First-principles data

La$_{2}$AgCu [P4/mmm, No. 123]; r²SCAN; frequency of the lowest Γ-point optical mode (negative values denote imaginary frequencies) 62.40 cm-1
rock-salt ZnO [Fm-3m], -1% uniaxial strain along [001]; HSE; frequency of the lowest Γ-point optical mode (negative values denote imaginary frequencies) 220.5 cm-1
CaCuIn$_{5}$ [P4/mmm, No. 123]; GGA-PBEsol; frequency of the lowest Γ-point optical mode (negative values denote imaginary frequencies) 56.80 cm-1; phonon-limited basal-plane resistivity at 300 K 14.75 micro-ohm cm; c-axis electron-phonon resistivity at 300 K 18.69 micro-ohm cm; e-ph coupling constant 0.591; electron mean free path at 300 K 7.683 nm
YScPd2 [Fm-3m]; HSE; frequency of the lowest Γ-point optical mode (negative values denote imaginary frequencies) 64.64 cm-1
TaNi$_{6}$Al [P4/mmm, No. 123]; GGA-PBEsol; frequency of the lowest Γ-point optical mode (negative values denote imaginary frequencies) 144.5 cm-1
LaCoH$_{6}$ [R$\bar{3}$m, No. 166], biaxial ε$_{∥}$ = -1%, (0001) plane; DFT-LDA; frequency of the lowest Γ-point optical mode (negative values denote imaginary frequencies) 112.0 cm-1; average high-frequency dielectric constant 8.788; directionally averaged long-wavelength refractive index 2.965; optical birefringence (extraordinary minus ordinary) 0.040
GeSi$_{5}$C$_{5}$Sn [P3m1, No. 156]; HSE; frequency of the lowest Γ-point optical mode (negative values denote imaginary frequencies) 70.09 cm-1
RbO$_{2}$Cl [Cmcm, No. 63], +1% (001) biaxial strain, out-of-plane dimension fixed; r²SCAN; frequency of the lowest Γ-point optical mode (negative values denote imaginary frequencies) 24.33 cm-1; average high-frequency dielectric constant 2.421; directionally averaged long-wavelength refractive index 1.556
1T-titanium disulfide, -2% uniaxial deformation along [11$\bar{2}$0]; GFN1-xTB (tight binding) (remark: doubtful: it relaxed to a cell whose proportions differ from the given one's by over 8%); frequency of the lowest Γ-point optical mode (negative values denote imaginary frequencies) 228.6 cm-1
KLiTl2O2 [Cm]; r²SCAN+D3(BJ)-ATM; frequency of the lowest Γ-point optical mode (negative values denote imaginary frequencies) 53.41 cm-1; average high-frequency dielectric constant 4.643; directionally averaged long-wavelength refractive index 2.155
Ba$_{2}$Nb$_{2}$O$_{7}$ [C2/m, No. 12], -3% uniaxial deformation along [010]; GGA-PBEsol; frequency of the lowest Γ-point optical mode (negative values denote imaginary frequencies) 59.17 cm-1; average high-frequency dielectric constant 3.365; directionally averaged long-wavelength refractive index 1.834
Ga4AlP5 [R3m]; r²SCAN; frequency of the lowest Γ-point optical mode (negative values denote imaginary frequencies) 60.03 cm-1; mean phonon thermal conductivity κ$_{ph}$ at a temperature of 300 K 58.04 W/(m K); lattice thermal conductivity perpendicular to the c axis at 300 K 65.84 W/(m K); Tr(κ$_{L}$)/3 at 300 K with zero isotopic mass variance 60.74 W/(m K)